1. wurtzite GaN (No. 186), Ge-on-N substitution, charge +2, spin 3/2, about C3v symmetry, nucleus: N with 4 Ga at 1.90 to 1.97 Å, 3.25 Å from the atom with the most spin, mean of 6 alike: PBEsol on HSE06 geometries isotropic hyperfine parameter A_iso of ¹⁴N 2.86 MHz, nitrogen-14 anisotropic hyperfine parameter (A∥ − a)/2 1.48 MHz, C_Q(¹⁴N) 0.42 MHz, net spin within the atom's Voronoi cell 0.086 electrons
2. beta-Si3N4 (P63/m), O on N's site next to a vacancy of N, charge +1, spin 1/2, on the N site with 3 Si at a mean 1.73 Å and the N site with 3 Si at a mean 1.74 Å, about Cs symmetry, nucleus: N with 3 Si at 1.72 to 1.74 Å, 3.52 Å from the atom with the most spin, mean of 2 alike: PBEsol on HSE06 geometries (remark: this charge is never the stable one) isotropic hyperfine parameter A_iso of ¹⁴N 8.61 MHz, nitrogen-14 anisotropic hyperfine parameter (A∥ − a)/2 1.95 MHz, C_Q(¹⁴N) -2.15 MHz, net spin within the atom's Voronoi cell 0.039 electrons
3. wurtzite AlN (No. 186), nitrogen–aluminum divacancy, charge +1, spin 1/2, about C1 symmetry, nucleus: N with 3 Al at 1.86 to 1.88 Å, with the most spin: PBEsol on HSE06 geometries isotropic hyperfine parameter A_iso of ¹⁴N 19.4 MHz, nitrogen-14 anisotropic hyperfine parameter (A∥ − a)/2 28.0 MHz, C_Q(¹⁴N) 3.98 MHz, net spin within the atom's Voronoi cell 0.622 electrons
4. BN (F-43m), interstitial N, charge 0, spin 1/2, about D2 symmetry, nucleus: N with 4 B at 1.53 to 1.58 Å, 2.24 Å from the atom with the most spin, mean of 4 alike: r2SCAN on HSE06 geometries (remark: in a test radical the isotropic part was over 25% off the all-electron value) isotropic hyperfine parameter A_iso of ¹⁴N 12.0 MHz, nitrogen-14 anisotropic hyperfine parameter (A∥ − a)/2 2.40 MHz
5. Si2N2O (Cmc21), N on O's site next to a vacancy of O, charge +2, spin 1/2, about Cs symmetry, nucleus: N with 3 Si at 1.70 to 1.73 Å, 2.78 Å from the atom with the most spin, mean of 2 alike: DD-PBE0 on HSE06 geometries isotropic hyperfine parameter A_iso of ¹⁴N 1.72 MHz, nitrogen-14 anisotropic hyperfine parameter (A∥ − a)/2 1.78 MHz, C_Q(¹⁴N) -2.07 MHz, net spin within the atom's Voronoi cell 0.027 electrons